We ran r2SCAN+rVV10 on the (110) surface of Ag2Ga2Te3Se (C2) (ending in Te over Ga, Te and Ga, from the bulk band edges) and found that its ionization potential is 5.20 eV.

When the (101) surface of SrCu2(BO3)2 (I4/mcm) (ending in O over Cu) is calculated with r2SCAN, the outer atoms move out from slab middle (O) is -0.57 Å.